- Bi1 Mg2 S1 in R3̄m: r2SCAN states at Fermi level with spin-orbit coupling 0.23 per eV per atom
- Au1 Cd2 La1 in Cmcm: r2SCAN states at Fermi level with spin-orbit coupling 0.49 per eV per atom
- IrPd8Pt2 in C2/m: r2SCAN states at Fermi level with spin-orbit coupling 1.43 per eV per atom
- Na8I3Br4 in C2/m: r2SCAN+rVV10 states at Fermi level with spin-orbit coupling 0.07 per eV per atom
- La4SbP2Se in P2/m: r2SCAN+rVV10 states at Fermi level with spin-orbit coupling 0.28 per eV per atom
- Al4 Li9 Sn5 in P3̄m1: r2SCAN states at Fermi level with spin-orbit coupling 0.19 per eV per atom
- Ga4 Ir3 Ru1 in I4/mmm: r2SCAN states at Fermi level with spin-orbit coupling 0.18 per eV per atom
- parkerite-type Pd₃Bi₂Se₂: r2SCAN states at Fermi level with spin-orbit coupling 0.32 per eV per atom